DFT results

Within HSE, Ca2ZrSi4O12 (P21/m) is found to have a theoretical least direct gap of 6.95 eV. BaCaGe (Pnma, #62) was studied in HSE, where its theoretical least direct gap equals 0.66 eV and its theoretical band gap with spin-orbit coupling equals 0.66 eV. Within r2SCAN+rVV10, HgCd2Te2S (Cmc21, #36) is found to have a theoretical least direct gap of 0.72 eV. Within HSE, SnVO4 (I41md, #109) is found to have a theoretical least direct gap of 2.58 eV. Within HSE, KSbO3 (R-3, #148) is found to have a theoretical least direct gap of 4.84 eV. Within HSE, tetragonal BaWO4 is found to have a theoretical least direct gap of 6.39 eV. Within HSE, Cd3In2Se6 (R3, #146) is found to have a theoretical least direct gap of 1.68 eV and a theoretical band gap with spin-orbit coupling of 1.55 eV. Within r2SCANh, Ti2VO4 (Fdd2) is found to have a theoretical least direct gap of 0.87 eV, a density of 4.81 g/cm³ and an energy above competing phases of 36 meV/atom. Li3OCl (P63/mmc) was studied in HSE, where its theoretical least direct gap equals 3.20 eV. Within HSE, C2S4O6F4 (P21/c, #14) is found to have a theoretical least direct gap of 4.60 eV. Within HSE, Li2CaGeSe4 (I-42m, #121) is found to have a theoretical least direct gap of 2.11 eV and a theoretical band gap with spin-orbit coupling of 2.10 eV. Within HSE, Ca5Re2N6 (C2/c, #15) is found to have a theoretical least direct gap of 1.05 eV and a theoretical band gap with spin-orbit coupling of 1.06 eV.